{"formula": "underdense amorphous InGaZnO₄ of density 5.53 g/cm³", "case": "O atom (bonded to 1 In, 1 Ga and 1 Zn at 1.83 to 2.11 Å) (the lower in coupling of 2 such), non-defective cell, melt-quench realization 4", "xc": "r2SCAN with semicore states", "remark": "such values missed their lab check; a learned potential made the glass", "¹⁷O C_Q [MHz]": 4.36}